| formula | symmetry | case | theory | remark | result |
|---|---|---|---|---|---|
| orthorhombic BaCd$_{2}$AgZn | Fmm2, No. 42 | - | HISS | - | density of states within about 0.4 eV of the Fermi energy 0.537 states/eV per atom |
| SbN | C2/m | - | rev-vdW-DF2 | doubtful | cell length c 9.318 Å |
| cubic Bi$_{12}$SnO$_{20}$ | I23, No. 197 | - | HISS | - | conduction-band effective mass 0.64 m0 |
| tetragonal Ti$_{2}$TaLi | P4/mmm, No. 123 | on the lattice of Ti2TaZn | r2SCAN | - | resistivity–mean free path product in the basal plane 7.522 10⁻¹⁶ Ω m²; ρλ figure of merit for c-axis transport 13.27 10⁻¹⁶ Ω m² |
| orthorhombic RbAu$_{2}$PTe$_{4}$ | I222, No. 23 | - | MACE-MPA-0 (machine-learned potential) | - | ΔH$_{f}$ -0.25 eV/atom |
| monoclinic Sr$_{2}$Ni$_{2}$Ru$_{2}$Si$_{3}$Ge | C2, No. 5 | -0.75% biaxial strain in the (001) plane | PET-OMat-S (machine-learned potential) | - | lowest Γ-point phonon frequency excluding acoustic modes (imaginary reported as negative) 106.6 1/cm |
| monoclinic Na$_{2}$YBiO$_{4}$ | P2/m, No. 10 | - | r2SCAN+D3(BJ) | - | average volume per atom 14.1 Å3/atom |
| rhombohedral Sb$_{3}$Se$_{2}$ | R$\bar{3}$m, No. 166 | - | LDA | - | density of states within about 0.2 eV of the Fermi energy 0.623 states/eV per atom |
| rhombohedral Mg$_{2}$Cd$_{3}$S$_{4}$Te | R3m, No. 160 | on the lattice of Mg2Zn3S4Te | r2SCAN | - | mean nearest-neighbor separation 2.415 Å; average distance from the Cd site to its 4 nearest neighbors 2.436 Å |
| Zr4V3CrGe4 | C2/m | at 15 GPa | HSE06 | - | calculated band gap E$_{g}$ 0.00 eV |
| rhombohedral InCu$_{2}$Sn$_{4}$ | R$\bar{3}$m, No. 166 | +2% biaxial strain in the (11-20) plane | PBEsol | - | density of states within about 0.2 eV of the Fermi energy 0.409 states/eV per atom; E(ε) − E(0) 4.093 meV/atom; mean biaxial stress (tension positive) 1.515 GPa |
| cubic RbVCl$_{6}$ | F$\bar{4}$3m, No. 216 | - | EV93 | doubtful | orientationally averaged electronic relative permittivity ε$_{r}$,∞ 3.188; directionally averaged long-wavelength refractive index 1.785 |